Calculated properties

P42/mnm chromium dioxide (100)/Fm-3m strontium selenide (100) stack; r2SCAN+rVV10 (remark: this method failed a lab check: work of separation); work of separation W_sep: 0.940 J/m2
Pnma ThS2(100) on F-43m InP(100), fit 4; r2SCAN+rVV10; work of separation W_sep: 0.899 J/m2; shortest interfacial contact distance: 2.21 Å; interfacial dipole shift: 0.385 eV